First-principles data

LiBeBr3 (Cmc21) | PBE | magnetic moment 0.0 μB per atom